SmPd2Al3 (space group P6/mmm) was studied in r2SCAN meta-GGA, where its bare Drude plasma energy equals 5.49 eV, its minimum principal-axis bare plasma energy ħω_p,min equals 5.40 eV, its first (lowest) plasmon energy equals 15.12 eV, its plasmonic figure of merit −ε′/ε″ at 633 nm equals 0.09, its solar absorptivity of the opaque material equals 42 % and its fraction of daylight transmitted by a 10-nm-thick film equals 42 %.
HfTa2Nb (space group Immm) was studied in r2SCAN meta-GGA, where its bare Drude plasma energy equals 6.23 eV, its minimum principal-axis bare plasma energy ħω_p,min equals 5.60 eV, its first (lowest) plasmon energy equals 19.95 eV, its plasmonic figure of merit −ε′/ε″ at 633 nm equals 0.89, its solar absorptivity of the opaque material equals 32 % and its fraction of daylight transmitted by a 10-nm-thick film equals 40 %.
Within r2SCAN meta-GGA, Pd2CuSn (space group Pmmn) is found to have a bare Drude plasma energy of 7.06 eV, a minimum principal-axis bare plasma energy ħω_p,min of 5.63 eV, a first (lowest) plasmon energy of 12.35 eV, a plasmonic figure of merit −ε′/ε″ at 633 nm of 0.49, a solar absorptivity of the opaque material of 33 % and a fraction of daylight transmitted by a 10-nm-thick film of 42 %.
Within r2SCAN meta-GGA, Ta2CuSi (space group Amm2) is found to have a bare Drude plasma energy of 4.33 eV, a minimum principal-axis bare plasma energy ħω_p,min of 4.06 eV, a first (lowest) plasmon energy of 19.65 eV, a solar absorptivity of the opaque material of 47 %, a fraction of daylight transmitted by a 10-nm-thick film of 25 % and a bandwidth of hyperbolic dispersion of 0.00 eV.
Ni4Pt (space group I4/m) was studied in r2SCAN meta-GGA, where its bare Drude plasma energy equals 6.21 eV, its minimum principal-axis bare plasma energy ħω_p,min equals 6.08 eV, its plasmonic figure of merit −ε′/ε″ at 633 nm equals 0.65, its solar absorptivity of the opaque material equals 27 %, its fraction of daylight transmitted by a 10-nm-thick film equals 18 % and its bandwidth of hyperbolic dispersion equals 0.00 eV.
ordered LiMg0.25Cd0.75 (space group P-4m2) was studied in r2SCAN meta-GGA, where its bare Drude plasma energy equals 6.86 eV, its minimum principal-axis bare plasma energy ħω_p,min equals 6.63 eV, its first (lowest) plasmon energy equals 2.41 eV, its photon-energy span of the clear window above the plasmon equals 0.00 eV, its plasmonic figure of merit −ε′/ε″ at 633 nm equals 4.5 and its solar absorptivity of the opaque material equals 21 %.
Within r2SCAN meta-GGA, Sc3AuGa2 (space group P4/mmm) is found to have a bare Drude plasma energy of 3.44 eV, a minimum principal-axis bare plasma energy ħω_p,min of 2.76 eV, a first (lowest) plasmon energy of 13.46 eV, a plasmonic figure of merit −ε′/ε″ at 633 nm of 0.13, a solar absorptivity of the opaque material of 42 % and a fraction of daylight transmitted by a 10-nm-thick film of 25 %.
Pd2AgTl (space group P4/mmm) was studied in r2SCAN meta-GGA, where its bare Drude plasma energy equals 3.95 eV, its minimum principal-axis bare plasma energy ħω_p,min equals 3.51 eV, its plasmonic figure of merit −ε′/ε″ at 633 nm equals 0.38, its solar absorptivity of the opaque material equals 34 %, its fraction of daylight transmitted by a 10-nm-thick film equals 25 % and its bandwidth of hyperbolic dispersion equals 0.00 eV.
Within r2SCAN meta-GGA, Y2InB2 (space group Cmmm) is found to have a bare Drude plasma energy of 4.65 eV, a minimum principal-axis bare plasma energy ħω_p,min of 2.51 eV, a first (lowest) plasmon energy of 14.38 eV, a plasmonic figure of merit −ε′/ε″ at 633 nm of 0.22, a solar absorptivity of the opaque material of 43 % and a fraction of daylight transmitted by a 10-nm-thick film of 30 %.
Within r2SCAN meta-GGA, Mg2Au3 (space group Fdd2) is found to have a bare Drude plasma energy of 5.67 eV, a minimum principal-axis bare plasma energy ħω_p,min of 5.51 eV, a plasmonic figure of merit −ε′/ε″ at 633 nm of 0.74, a solar absorptivity of the opaque material of 27 %, a fraction of daylight transmitted by a 10-nm-thick film of 21 % and a bandwidth of hyperbolic dispersion of 0.00 eV.
Within r2SCAN meta-GGA, Y3Pd4As4 (space group Immm) is found to have a bare Drude plasma energy of 2.79 eV, a minimum principal-axis bare plasma energy ħω_p,min of 1.93 eV, a first (lowest) plasmon energy of 14.37 eV, a solar absorptivity of the opaque material of 54 %, a fraction of daylight transmitted by a 10-nm-thick film of 28 % and a bandwidth of hyperbolic dispersion of 0.00 eV.
Within r2SCAN meta-GGA, ordered Zr3In0.75Ga0.25 (space group P4/mmm) is found to have a bare Drude plasma energy of 3.46 eV, a minimum principal-axis bare plasma energy ħω_p,min of 3.32 eV, a first (lowest) plasmon energy of 15.89 eV, a plasmonic figure of merit −ε′/ε″ at 633 nm of 0.07, a solar absorptivity of the opaque material of 38 % and a fraction of daylight transmitted by a 10-nm-thick film of 21 %.
Sr2Pt5Ge4 (space group Fmmm) was studied in r2SCAN meta-GGA, where its bare Drude plasma energy equals 3.80 eV, its minimum principal-axis bare plasma energy ħω_p,min equals 2.63 eV, its first (lowest) plasmon energy equals 14.19 eV, its plasmonic figure of merit −ε′/ε″ at 633 nm equals 0.20, its solar absorptivity of the opaque material equals 45 % and its fraction of daylight transmitted by a 10-nm-thick film equals 36 %.
Hf5Ru6Zn (space group Immm) was studied in r2SCAN meta-GGA, where its bare Drude plasma energy equals 4.38 eV, its minimum principal-axis bare plasma energy ħω_p,min equals 3.98 eV, its first (lowest) plasmon energy equals 13.18 eV, its solar absorptivity of the opaque material equals 48 %, its fraction of daylight transmitted by a 10-nm-thick film equals 23 % and its bandwidth of hyperbolic dispersion equals 0.00 eV.
BaPd2Si (space group Pnma) was studied in r2SCAN meta-GGA, where its bare Drude plasma energy equals 1.88 eV, its minimum principal-axis bare plasma energy ħω_p,min equals 1.49 eV, its first (lowest) plasmon energy equals 11.35 eV, its plasmonic figure of merit −ε′/ε″ at 633 nm equals 0.16, its solar absorptivity of the opaque material equals 49 % and its fraction of daylight transmitted by a 10-nm-thick film equals 37 %.
HfPtZn2 (space group Cmcm) was studied in r2SCAN meta-GGA, where its bare Drude plasma energy equals 4.15 eV, its minimum principal-axis bare plasma energy ħω_p,min equals 3.52 eV, its first (lowest) plasmon energy equals 14.51 eV, its plasmonic figure of merit −ε′/ε″ at 633 nm equals 0.28, its solar absorptivity of the opaque material equals 40 % and its fraction of daylight transmitted by a 10-nm-thick film equals 26 %.
Within r2SCAN meta-GGA, BaPb3 (space group R-3m) is found to have a bare Drude plasma energy of 4.06 eV, a minimum principal-axis bare plasma energy ħω_p,min of 2.91 eV, a plasmonic figure of merit −ε′/ε″ at 633 nm of 0.45, a solar absorptivity of the opaque material of 32 %, a fraction of daylight transmitted by a 10-nm-thick film of 24 % and an interband ε2 averaged over 800–2500 nm of 46.
Sr2Pt4SnAs3 (space group P-4m2) was studied in r2SCAN meta-GGA, where its bare Drude plasma energy equals 4.23 eV, its minimum principal-axis bare plasma energy ħω_p,min equals 3.28 eV, its first (lowest) plasmon energy equals 14.16 eV, its plasmonic figure of merit −ε′/ε″ at 633 nm equals 0.32, its solar absorptivity of the opaque material equals 43 % and its fraction of daylight transmitted by a 10-nm-thick film equals 40 %.
Nb2MoS6 (space group C2/m) was studied in r2SCAN+rVV10, where its bare Drude plasma energy equals 1.56 eV, its minimum principal-axis bare plasma energy ħω_p,min equals 0.92 eV, its first (lowest) plasmon energy equals 21.64 eV, its solar absorptivity of the opaque material equals 62 %, its fraction of daylight transmitted by a 10-nm-thick film equals 32 % and its bandwidth of hyperbolic dispersion equals 0.11 eV.
Within r2SCAN meta-GGA, TaW5Mo2 (space group Pbam) is found to have a bare Drude plasma energy of 6.72 eV, a minimum principal-axis bare plasma energy ħω_p,min of 6.53 eV, a first (lowest) plasmon energy of 15.54 eV, a plasmonic figure of merit −ε′/ε″ at 633 nm of 0.08, a solar absorptivity of the opaque material of 37 % and a fraction of daylight transmitted by a 10-nm-thick film of 20 %.
Rh2SnAs (space group Pmn21) was studied in r2SCAN meta-GGA, where its bare Drude plasma energy equals 3.36 eV, its minimum principal-axis bare plasma energy ħω_p,min equals 2.16 eV, its first (lowest) plasmon energy equals 18.44 eV, its solar absorptivity of the opaque material equals 49 %, its fraction of daylight transmitted by a 10-nm-thick film equals 23 % and its bandwidth of hyperbolic dispersion equals 0.06 eV.
Within r2SCAN meta-GGA, Ba2Pt3ZnGa4 (space group P-4m2) is found to have a bare Drude plasma energy of 4.28 eV, a minimum principal-axis bare plasma energy ħω_p,min of 2.91 eV, a first (lowest) plasmon energy of 11.74 eV, a plasmonic figure of merit −ε′/ε″ at 633 nm of 0.37, a solar absorptivity of the opaque material of 36 % and a fraction of daylight transmitted by a 10-nm-thick film of 28 %.
Mn2TiSi (space group P4/mmm) was studied in r2SCAN meta-GGA, where its bare Drude plasma energy equals 4.14 eV, its minimum principal-axis bare plasma energy ħω_p,min equals 3.30 eV, its first (lowest) plasmon energy equals 19.41 eV, its solar absorptivity of the opaque material equals 45 %, its fraction of daylight transmitted by a 10-nm-thick film equals 20 % and its bandwidth of hyperbolic dispersion equals 0.00 eV.
Ti8Si2C3N3 (space group P-3m1) was studied in r2SCAN meta-GGA, where its bare Drude plasma energy equals 3.22 eV, its minimum principal-axis bare plasma energy ħω_p,min equals 1.90 eV, its first (lowest) plasmon energy equals 13.72 eV, its plasmonic figure of merit −ε′/ε″ at 633 nm equals 0.16, its solar absorptivity of the opaque material equals 41 % and its fraction of daylight transmitted by a 10-nm-thick film equals 23 %.